Simulation summary

Q: What does DFT-PBEsol give for a (110) slab of CoNiCu [I4mm, No. 107] (3.5 Å thick film)?
A: The net magnetization is 0.80 Bohr magnetons per atom.

Q: What does DFT-PBEsol give for a (100) slab of La2Co2O3Se2 [I4/mmm, No. 139] (4.0 Å thick film) (remark: not the ground state)?
A: The net magnetization is 0.50 Bohr magnetons per atom.

Q: What does DFT (LDA) give for CoCu2 [I4/mmm, No. 139]?
A: The net magnetization is 0.49 Bohr magnetons per atom.

Task: estimate the DFT-r2SCAN result for a (0001)-oriented film of Mn3Sn (t ≈ 8 Å, outermost Mn atoms replaced with Fe).
Answer: net magnetization 1.99 Bohr magnetons per atom